Computed values

ordered Ge$_{0.2}$Si$_{0.8}$C (space group I$\bar{4}$, no. 82), cell parameters taken from SnSi$_4$C$_5$ by GFN1-xTB (tight binding) (remark: doubtful) → electron effective mass 0.42 electron masses
Sn2GeSiO8 (space group Cmm2) by revPBE → electron effective mass 0.20 electron masses
Sr$_2$SbCl (space group P3m1, no. 156) by DFT (PBEsol) → electron effective mass 0.28 electron masses
LaYAl2O6 (space group R32), +2.4% uniaxial strain along [0001], other dimensions held by revPBE → electron effective mass 1.32 electron masses
Th2N2BrCl (space group P21/m), +3% biaxial strain in the (001) plane by r²SCAN+rVV10 → electron effective mass 0.73 electron masses
Al$_2$TaNbO$_8$ (space group Pnc2, no. 30) by DFT (PBE) (remark: doubtful) → electron effective mass 1.05 electron masses
OsSb$_2$ (space group Pnnm, no. 58), +2% strain along the [100] axis, no transverse cell relaxation by GLLB-SC → electron effective mass 0.62 electron masses
GaAlS$_3$ (space group Cm, no. 8) by DFT (PBEsol) → electron effective mass 0.55 electron masses
ZrSn3S8 (space group R-3m), +0.8% uniaxial strain along [0001] by AM05 → electron effective mass 0.48 electron masses
Cd$_7$S$_6$Se (space group R3m, no. 160) by PW91 → electron effective mass 0.11 electron masses
In$_5$GaP$_6$ (space group P3m1, no. 156) by SCAN → electron effective mass 0.10 electron masses
ordered Si$_{1.5}$Ge$_{1.5}$N$_4$ (space group Pm, no. 6), under biaxial strain of -2.25% in the (001) plane by r2SCAN meta-GGA → electron effective mass 0.39 electron masses
HfSiO$_4$ (space group P2$_1$, no. 4) by DFT (PBEsol) → electron effective mass 1.19 electron masses
Ga$_7$PAs$_6$ (space group R3, no. 146) by r²SCAN+D3(BJ) → electron effective mass 0.07 electron masses
ordered Hf$_{0.6}$Zr$_{0.4}$S$_2$ (space group C2/m, no. 12), uniaxial strain ε = +1% along [010] by PBE+D3(BJ) (remark: doubtful) → electron effective mass 0.58 electron masses
Sr3HfTi2O9 (space group P4/mmm) by vdW-DF → electron effective mass 0.65 electron masses